Relaxed structures from a DFT study of the gas-phase ligand exchange Co(Me-amd)2 + AlH3 → CoH(Me-amd) + AlH2(Me-amd); Me-amd: N,N'-dimethylacetamidinate

They can include metastable forms and fragments. Learned potentials proposed many of the starting structures.

The products' complex (1 Al, 8 C, 1 Co, 21 H and 4 N atoms, quartet), relaxed in ωB97X-D3(BJ):
35
pbc="F F F"
Co 1.897 0.671 -0.489
C -2.008 -1.343 -1.553
H -1.905 -2.332 -1.082
H -2.84 -0.825 -1.047
H -2.299 -1.521 -2.602
N -0.743 -0.624 -1.425
C -0.648 0.628 -1.922
C -1.821 1.17 -2.707
H -2.061 0.5 -3.545
H -1.63 2.171 -3.105
H -2.714 1.218 -2.065
N 0.432 1.332 -1.711
C 0.588 2.669 -2.272
H 1.59 3.035 -2.007
H 0.517 2.677 -3.373
H -0.15 3.385 -1.869
C 0.026 -2.903 1.906
H 0.747 -3.223 2.678
H -0.966 -2.816 2.383
H -0.033 -3.709 1.161
N 0.436 -1.677 1.231
C 0.604 -0.547 1.943
C 0.246 -0.567 3.411
H -0.814 -0.831 3.54
H 0.43 0.393 3.903
H 0.836 -1.338 3.928
N 1.062 0.526 1.347
C 1.143 1.797 2.059
H 1.89 1.78 2.87
H 0.171 2.111 2.478
H 1.463 2.574 1.349
Al 0.633 -1.665 -0.647
H 0.523 -3.168 -1.166
H 3.304 1.429 -0.581
H 2.094 -0.98 -1.018

An intermediate (1 Al, 8 C, 1 Co, 21 H and 4 N atoms, quartet), relaxed in ωB97X-D3(BJ):
35
pbc="F F F"
Co 0.688 0.079 -0.478
C 1.849 0.447 4.03
H 1.671 -0.455 4.641
H 2.936 0.602 3.981
H 1.416 1.311 4.564
N 1.336 0.314 2.674
C 0.022 0.115 2.46
C -0.893 0.037 3.66
H -0.829 0.969 4.241
H -1.938 -0.129 3.384
H -0.573 -0.78 4.324
N -0.415 -0.004 1.229
C -1.834 -0.219 0.961
H -1.969 -0.287 -0.127
H -2.462 0.614 1.322
H -2.208 -1.159 1.402
C 0.07 -2.543 -2.455
H 0.671 -2.654 -3.378
H -0.942 -2.937 -2.67
H 0.519 -3.198 -1.693
N 0.048 -1.19 -1.955
C -0.383 -0.17 -2.688
C -0.919 -0.338 -4.087
H -1.69 -1.124 -4.106
H -0.109 -0.663 -4.758
H -1.349 0.591 -4.481
N -0.266 0.988 -2.051
C -0.609 2.259 -2.642
H -0.046 2.472 -3.571
H -0.367 3.058 -1.926
H -1.688 2.346 -2.876
Al 2.461 0.415 1.173
H 1.734 1.489 0.12
H 3.98 0.654 1.556
H 2.087 -0.909 0.223

An intermediate (1 Al, 8 C, 1 Co, 21 H and 4 N atoms, quartet), relaxed in ωB97X-D3(BJ):
35
pbc="F F F"
Co 0.658 0.004 0.527
C -1.769 0.034 -1.091
H -1.977 0.238 -0.032
H -2.136 0.897 -1.674
H -2.353 -0.858 -1.378
N -0.332 -0.168 -1.241
C 0.188 -0.428 -2.418
C -0.648 -0.534 -3.672
H -1.715 -0.38 -3.482
H -0.515 -1.525 -4.13
H -0.314 0.211 -4.409
N 1.518 -0.609 -2.523
C 2.12 -0.899 -3.816
H 3.205 -1.008 -3.681
H 1.746 -1.84 -4.256
H 1.958 -0.092 -4.55
C -0.14 2.832 2.11
H -1.172 3.216 2.224
H 0.408 3.078 3.04
H 0.332 3.399 1.294
N -0.101 1.426 1.788
C -0.561 0.495 2.617
C -1.197 0.826 3.942
H -0.458 1.316 4.597
H -1.583 -0.064 4.453
H -2.022 1.54 3.797
N -0.38 -0.73 2.141
C -0.742 -1.925 2.865
H -1.831 -2.009 3.039
H -0.237 -2.008 3.846
H -0.44 -2.801 2.271
Al 2.545 -0.466 -0.957
H 4.092 -0.699 -1.212
H 2.069 0.954 -0.217
H 1.785 -1.422 0.186
